Calculated properties

Ga2InSb3 (P1), neutral point defect In(Ga) (site 2 of 4), relative to the pure elements, supercell of 24 atoms; GGA-PBEsol; energy of formation: 0.2 eV
As2Sn2Sr (R-3m), neutral point defect V(As), +1.6% biaxial (0001) strain, 35-atom supercell, elemental reference states; GGA-PBE (remark: doubtful: it includes the strain energy of another functional's geometry); energy of formation: 2.0 eV
FeGa2Te4 (P-42m), neutral Ga vacancy, 28-atom cell, from the pure elements; GGA-PBEsol (remark: not the ground state); energy of formation: 1.4 eV
O6Pb2TiZr (Pm), neutral point defect V(O) (next to 2 Ti), relative to the pure elements, supercell of 30 atoms; MACE-MPA-0 (machine-learned potential) (remark: doubtful: it relaxed to a cell whose proportions differ from the given one's by over 8%); energy of formation: 4.6 eV
InAl3O6 (R3), neutral In-on-Al antisite (site 2 of 3), 40-atom cell, from the pure elements; MACE-MPA-0 (machine-learned potential); energy of formation: 4.3 eV
Ge5N8Si (Pm), neutral point defect V(N) (site 7 of 8), relative to the pure elements, supercell of 28 atoms; rSCAN (remark: doubtful: it includes the strain energy of another functional's geometry); energy of formation: 4.8 eV
Ge3Si3N8 (R-3m), neutral Si-on-Ge antisite, 28-atom cell, from the pure elements; r²SCAN; energy of formation: -2.6 eV
TaNbCN (P3m1), neutral Ta vacancy, 36-atom cell, from the pure elements; PET-OMat-S (machine-learned potential); energy of formation: 1.8 eV
AlGa2N3 (P3m1), neutral point defect V(Ga) (site 1 of 2), relative to the pure elements, supercell of 24 atoms; DFT-LDA (remark: doubtful: it includes the strain energy of another functional's geometry); energy of formation: 7.9 eV
aktashite (As4Cu6Hg3S12), neutral point defect V(As) (site 2 of 2), relative to the pure elements, supercell of 25 atoms; DFT-LDA (remark: doubtful: it includes the strain energy of another functional's geometry); energy of formation: 1.9 eV
W2C (Pbcn), neutral W vacancy, 24-atom cell, W-rich; PET-OMAD-S (machine-learned potential); energy of formation: 2.3 eV
AsCa2Rb2Sb (P4mm), neutral point defect Rb(i), +1.5% biaxial (001) strain, 24-atom supercell, elemental reference states; GGA-PBEsol; energy of formation: 1.2 eV
Ga2In2SSe3 (P3m1), neutral point defect Se(S), +1% biaxial strain in the (0001) plane of the ordered structure, 32-atom supercell, referenced to the pure elements; PBE+D3(BJ); energy of formation: 0.1 eV
Ge3Si2Sn (P3m1), neutral point defect V(Sn), relative to the pure elements, supercell of 24 atoms; PET-OMat-S (machine-learned potential); energy of formation: 1.6 eV
GeO4Sn (Cmmm), neutral point defect V(Sn), relative to the pure elements, supercell of 24 atoms; GGA-PBE; energy of formation: 10.3 eV
AlB2-type B2Nb, neutral point defect N(i), 24-atom simulation cell, Nb-rich chemical potentials; BLYP (remark: doubtful: it includes the strain energy of another functional's geometry); energy of formation: 4.7 eV
Cu2PbS4Zn (I-4), neutral point defect V(Zn), relative to the pure elements, supercell of 32 atoms; PBE+D3 (remark: doubtful: it includes the strain energy of another functional's geometry); energy of formation: 2.5 eV
CN3Ti4 (Pmmm), neutral point defect V(Ti) (site 1 of 3), relative to the pure elements, supercell of 32 atoms; GGA-PBEsol (remark: doubtful: it includes the strain energy of another functional's geometry); energy of formation: 5.0 eV
HfN2Ti (P4/mmm), neutral point defect V(Hf), relative to the pure elements, supercell of 32 atoms; PET-MAD-S 1.6 (machine-learned potential); energy of formation: 2.8 eV
Mo4SSeTe6, neutral point defect V(Te) (site 3 of 6) in a sheet, relative to the pure elements, supercell of 24 atoms; GGA-PBE (remark: doubtful: it includes the strain energy of another functional's geometry); energy of formation: 1.3 eV
Ag2AlGaTe4 (I-4), neutral point defect V(Ag) (site 2 of 2), relative to the pure elements, supercell of 32 atoms; DFT-LDA (remark: doubtful: it includes the strain energy of another functional's geometry); energy of formation: 0.8 eV
CHfN3Zr3 (R3m), neutral point defect V(N) (site 1 of 3), relative to the pure elements, supercell of 32 atoms; GGA-PBEsol; energy of formation: 3.2 eV
Cd2SSe (Cm), neutral point defect V(S) (site 1 of 3), relative to the pure elements, supercell of 36 atoms; r²SCAN; energy of formation: 3.0 eV
BiNa6Sb (P-6m2), neutral point defect Li(i), relative to the pure elements, supercell of 24 atoms; PET-OMAD-S (machine-learned potential); energy of formation: -0.2 eV